Compound, Symmetry, System, Method, Computed E_g [eV], observed
ordered Cd0.5Zn0.5Te, P3m1, "(0001) biaxial strain, ε = +1.6%", HSE06@PBE, 1.65, -
Cu3Ir, R-3m, constrained to the IrCo3 lattice, PBE, 0.00, -
ZrHfSi2O8, I-4m2, +3% axial strain along [001] at fixed cross-section, PBE, 4.52, -
GaAlN2, P3m1, +1% uniaxial strain along [0001], PBEsol, 2.61, -
Na4MgAg, I422, -, PBEsol, 0.00, -
GaS, P-6m2, -, HSE06@PBE, 2.24, GaS (P63/mmc): band gap = 2.5 eV
SnGe2O6, C2/c, "(001) biaxial strain, ε = -0.5%", PBE, 2.17, -
HgTe, F-43m, -, B3LYP, 0.51, "band gap = 0.0 eV (zincblende, 298 K, zero-gap, direct)"